[r²SCAN+D3(BJ)] NbCdBr4 [C2/m]: ⟨d⟩ from the Br site to its 3 NNs = 2.762 angstrom
[r²SCAN+D3(BJ)] AsSeBr [#11]: ⟨d⟩ from the Br site to its 3 NNs = 2.896 angstrom